Calculated properties

When TiFePt14 [P4/mmm, #123] is calculated with PBEsol+DMFT (remark: doubtful: differences from other cells or methods may come from unequal k-meshes, smearings or other settings), the largest lasting moment of a d shell in the paramagnet is 2.629 μB and the largest instantaneous moment of a d shell is 2.791 μB.
We ran r²SCAN on a neutral missing Fe atom (v_Fe) in FePtNi2 [P4/mmm, #123] (32-site supercell) and found that its density of states within about 0.4 eV of the Fermi level is 0.550 states/eV per atom, its spin polarisation near the Fermi level is -51.43 %, its net spin moment of the cell is 38.73 μB and its largest spin moment on one atom is 3.387 μB.
When a neutral missing Cu atom (v_Cu) in YCu4Ga8 [C2/m, #12] (26-site supercell) is calculated with r²SCAN, the density of states within about 0.4 eV of the Fermi level is 0.281 states/eV per atom.
When the (100) surface of Ni4Cu5 [I4/mmm] (11.2 Å film) is calculated with r²SCAN, the density of states within about 0.2 eV of the Fermi level is 0.680 states/eV per atom, the spin polarisation near the Fermi level is -46.26 % and the largest spin moment on one atom is 0.880 μB.
When Y2Pd2Si [C2/m, #12] is calculated with PET-OMat-S (machine-learned potential), the volume is 20.4 Å³/atom.
We ran HSEsol on Na2LaSbS4 [P2/m, #10] (remark: doubtful) and found that its mean electron effective mass is 0.36 m_e.
When a neutral Si-on-Al antisite in Sc3MnAl3Si2 [P31m] (27-atom cell) is calculated with HISS (remark: not the ground state), the density of states within about 0.4 eV of the Fermi level is 0.370 states/eV per atom, the spin polarisation near the Fermi level is -12.61 %, the net spin moment of the cell is 9.015 μB and the largest spin moment on one atom is 3.615 μB.
We ran r²SCAN on Pb4At7I [Cm, #8] (remark: doubtful: it includes the strain energy of another functional's geometry) and found that its energy of mixing from PbAt2 and PbI2 in the P63mc structure is 0.005 meV/atom.
We ran GGA-PBEsol on the Au4Ag3Al(110) surface [P4/mmm, #123] (4.2 Å thick film) (remark: doubtful) and found that its density of states within about 0.2 eV of the Fermi level is 0.385 states/eV per atom.
When a (11-20) film of SrCu (about 8 Å thick) is calculated with GGA-PBEsol, the density of states within about 0.2 eV of the Fermi level is 0.526 states/eV per atom.
We ran r²SCAN on a K-on-Ba substitution (K_Ba) (8-fold site) in Ba3Mn2S6 [Fmmm, #69] (site fraction 1/9) and found that its density of states within about 0.4 eV of the Fermi level is 0.358 states/eV per atom, its spin polarisation near the Fermi level is 69.37 %, its net spin moment of the cell is 24.17 μB and its largest spin moment on one atom is 3.818 μB.
When the Ni2Si(010) surface [Pmmn, #59] (9.4 Å thick film) is calculated with r²SCAN, the surface energy is 2.11 J/m2.
We ran r2SCAN+SOC on an Al-on-B substitution (Al_B) in V5BGe3 [P63/mcm, #193] (site fraction 1/4) and found that its density of states within about 0.4 eV of the Fermi level is 0.691 states/eV per atom.
When a Mg-on-Al substitution (Mg_Al) in purple gold (AuAl2) (site fraction 1/32) is calculated with r²SCAN (remark: doubtful), the substitution energy is 0.05 eV.
When Ta substituting for Ti in orthorhombic CaTiO3 [Pnma] (1 in 8) is calculated with RS-DDH (remark: doubtful: the k-mesh, or the interpolation on it, may be too coarse), the calculated widest gap near the Fermi level is 3.708 eV, the net spin moment of the cell is 0.500 μB and the largest spin moment on one atom is 0.068 μB. In the lab, undoped CaTiO3 (Pnma) shows a band gap of 3.5 eV (powder).
When a slab model of the (11-20) surface of Rb4BeP2 (slab thickness of about 9 Å, surface indexed in the ordered cell) is calculated with vdW-DF3-opt1, the electron affinity is 2.52 eV.
We ran TM on Y2Pt2Sn [P4/mbm, #127] and found that its density of states within about 0.4 eV of the Fermi level is 0.531 states/eV per atom.
When the V5MoFe4(110) surface [P4/mmm, #123] (4.1 Å thick film) is calculated with vdW-DF2 (remark: doubtful), the density of states within about 0.2 eV of the Fermi level is 1.261 states/eV per atom, the spin polarisation near the Fermi level is -11.76 % and the largest spin moment on one atom is 1.304 μB.
When the chalcopyrite InGaAs2(110) surface (12.5 Å thick film) is calculated with PET-OMAD-S (machine-learned potential), the surface energy is 0.57 J/m2.
When a neutral Te vacancy (site 3 of 3) in Ga8Te3Se4S [Pm] (32-atom cell, from the pure elements) is calculated with PET-OMAD-S+D3(BJ) (machine-learned potential), the formation energy is 2.32 eV.
We ran MGGAC on the Ga2AlAsSe3(010) surface [Cm, #8] (3.9 Å thick film) and found that its electron affinity is 3.24 eV.
We ran PBEsol+DMFT on HfTi5Nb2N8 [I4/mmm, #139] and found that its largest lasting moment of a d shell in the paramagnet is 0.108 μB and its largest instantaneous moment of a d shell is 1.585 μB.
We ran PBEsol+DMFT on MgMnRh2 [P4/mmm] and found that its largest lasting moment of a d shell in the paramagnet is 3.693 μB and its largest instantaneous moment of a d shell is 3.844 μB.
We ran PET-OMat-S (machine-learned potential) on a neutral missing Pt atom (Va_Pt) in V6PtNi [Pm-3, #200] (vs. pure elements, 32 atoms/cell) and found that its formation energy is 4.21 eV.